## orthorhombic BaTa6O16 [Amm2]
r²SCANh results
calculated band-gap energy: 3.58 eV